At the LAK on r2SCAN geometries level, an In atom (bonded to 5 O; to 6 O without the defect; 3.92 Å from the defect) at an O vacancy (charge +2; the missing O was bonded to 1 In and 2 Ga; nearest metals In at 2.1 Å, Ga at 2.2 Å, Ga at 2.3 Å, Ga at 2.7 Å and Ga at 3.2 Å) in non-crystalline In-Ga oxide of metal composition In:Ga = 1:1 (remark: such values missed their lab check, which had only other elements; a learned potential made the glass; includes a lasting rearrangement of the glass) shows a ¹¹⁵In NMR quadrupolar coupling parameter C_Q of -208 MHz.

At the r²SCAN level, an In atom (bonded to 5 O at 2.09 to 2.19 Å) in amorphous multicomponent oxide with In, Ga and Zn cations in a mole ratio of 3:1:2 (non-defective cell, melt-quench realization 7) (remark: such values missed their lab check, which had only other elements; a learned potential made the glass) shows a ¹¹⁵In NMR quadrupolar coupling parameter C_Q of -172 MHz and an electric field gradient asymmetry parameter of 0.87.

At the LAK on r2SCAN geometries level, an In atom (bonded to 5 O; 2.89 Å from the defect) at interstitial H (charge -1; as H on metal; nearest metals In at 1.8 Å, In at 2.0 Å, In at 2.9 Å, Zn at 3.0 Å and Zn at 3.0 Å) in amorphous multicomponent oxide with In, Ga and Zn cations in a mole ratio of 1:1:2 (remark: such values missed their lab check, which had only other elements; a learned potential made the glass; usually not the lowest form at this charge; includes a lasting rearrangement of the glass) shows a ¹¹⁵In NMR quadrupolar coupling parameter C_Q of -136 MHz.

At the r²SCAN level, an In atom (bonded to 6 O; 3.89 Å from the defect) at interstitial H (charge -1; as a hydroxyl; nearest metals Zn at 2.7 Å, In at 2.8 Å, Ga at 2.8 Å, In at 3.0 Å and Zn at 3.1 Å) in low-density amorphous InGaZnO$_4$ (5.24 g/cm³) (remark: such values missed their lab check, which had only other elements; a learned potential made the glass; metals trap two of the electrons, and in HSE06 such forms are almost never as stable as charge +1; includes a lasting rearrangement of the glass; the sign means little, as η is near 1) shows a ¹¹⁵In NMR quadrupolar coupling parameter C_Q of 98 MHz and an electric field gradient asymmetry parameter of 0.98.

At the LAK on r2SCAN geometries level, an In atom (bonded to 6 O; 3.72 Å from the defect) at an O vacancy (charge +2; the missing O was bonded to 3 In and 1 Zn; nearest metals Zn at 2.1 Å, In at 2.4 Å, In at 2.7 Å, In at 2.8 Å and Ga at 3.2 Å) in amorphous multicomponent oxide with In, Ga and Zn cations in a mole ratio of 4:1:1 (remark: such values missed their lab check, which had only other elements; a learned potential made the glass; includes a lasting rearrangement of the glass) shows a ¹¹⁵In NMR quadrupolar coupling parameter C_Q of 190 MHz.

At the r²SCAN level, an In atom (bonded to 5 O at 2.07 to 2.23 Å) in non-crystalline In-Zn oxide of metal composition In:Zn = 5:1 (non-defective cell, melt-quench realization 1) (remark: such values missed their lab check, which had only other elements; a learned potential made the glass) shows a ¹¹⁵In NMR quadrupolar coupling parameter C_Q of 168 MHz and an electric field gradient asymmetry parameter of 0.72.

At the LAK on r2SCAN geometries level, an In atom (bonded to 5 O; 3.63 Å from the defect) at interstitial H (charge -1; as a hydroxyl; nearest metals In at 2.7 Å, In at 2.7 Å, In at 2.9 Å, In at 3.0 Å and Ga at 3.0 Å) in amorphous In-Ga-Zn oxide (In:Ga:Zn = 3:1:1) (remark: such values missed their lab check, which had only other elements; a learned potential made the glass; metals trap two of the electrons, and in HSE06 such forms are almost never as stable as charge +1) shows a ¹¹⁵In NMR quadrupolar coupling parameter C_Q of -222 MHz.

According to r²SCAN, an In atom (bonded to 5 O and 1 H; to 6 O without the defect; 2.04 Å from the defect) at an O vacancy holding two H (charge +2; as one H on metal and a hydroxyl; the missing O was bonded to 3 In; nearest metals In at 1.8 Å, In at 2.3 Å, In at 2.3 Å, In at 3.2 Å and In at 3.6 Å) in amorphous multicomponent oxide with In, Ga and Zn cations in a mole ratio of 10:1:1 (remark: such values missed their lab check, which had only other elements; a learned potential made the glass) has a ¹¹⁵In NMR quadrupolar coupling parameter C_Q of -162 MHz and an electric field gradient asymmetry parameter of 0.23.

At the HSE06 on r2SCAN geometries level, an In atom (bonded to 6 O; 2.70 Å from the defect) at an O vacancy holding two H (charge +2; as one H on metal and a hydroxyl; the missing O was bonded to 1 In and 2 Ga; nearest metals Ga at 1.8 Å, In at 2.1 Å, Ga at 2.2 Å, In at 3.3 Å and Ga at 3.6 Å) in non-crystalline In-Ga oxide of metal composition In:Ga = 1:2 (remark: such values missed their lab check, which had only other elements; a learned potential made the glass; the structure isn't a minimum in HSE06) shows a ¹¹⁵In NMR quadrupolar coupling parameter C_Q of -167 MHz.

At the LAK on r2SCAN geometries level, an In atom (bonded to 5 O; 2.52 Å from the defect) at an O vacancy holding two H (charge +2; as one H on metal and a hydroxyl; the missing O was bonded to 1 In, 1 Ga and 2 Zn; nearest metals Ga at 1.8 Å, Zn at 2.1 Å, In at 2.5 Å, Zn at 2.9 Å and Zn at 3.5 Å) in amorphous multicomponent oxide with In, Ga and Zn cations in a mole ratio of 4:2:3 (remark: such values missed their lab check, which had only other elements; a learned potential made the glass) shows a ¹¹⁵In NMR quadrupolar coupling parameter C_Q of 231 MHz.

According to r²SCAN, an In atom (bonded to 6 O; to 5 O without the defect; 2.66 Å from the defect) at interstitial H (charge +1; as a hydroxyl; nearest metals In at 2.6 Å, Zn at 2.7 Å, In at 2.7 Å, In at 2.7 Å and In at 2.8 Å) in amorphous multicomponent oxide with In, Ga and Zn cations in a mole ratio of 2:1:2 (remark: such values missed their lab check, which had only other elements; a learned potential made the glass; the sign means little, as η is near 1) has a ¹¹⁵In NMR quadrupolar coupling parameter C_Q of 206 MHz and an electric field gradient asymmetry parameter of 0.92.

According to LAK on r2SCAN geometries, an In atom (bonded to 6 O; 3.97 Å from the defect) at interstitial H (charge +1; as a hydroxyl; nearest metals Ga at 2.4 Å, Zn at 2.8 Å, In at 2.8 Å, In at 3.4 Å and In at 3.5 Å) in amorphous In-Ga-Zn oxide (In:Ga:Zn = 2:3:1) (remark: such values missed their lab check, which had only other elements; a learned potential made the glass) has a ¹¹⁵In NMR quadrupolar coupling parameter C_Q of -220 MHz.